According to r²SCAN, an extra Au atom in hydrogenated amorphous silicon carbonitride (SiCN:H) with 39% H (charge +1, mean over cells' lowest sites) (remark: the glass is a bond-switching model) has a Bader charge of Au of -0.01 e and a net spin moment of 0.0 μB. According to r²SCAN, one extra Au atom in MoP (molybdenum phosphide) in No. 187 (kick-out configuration on an P site) has a Bader charge of Au of -0.74 e, a magnetic moment of Au of 0 μB, a relaxation volume of 24.8 Å³, a shortest Au-P distance of 2.34 Å and a shortest Au-Mo distance of 2.58 Å.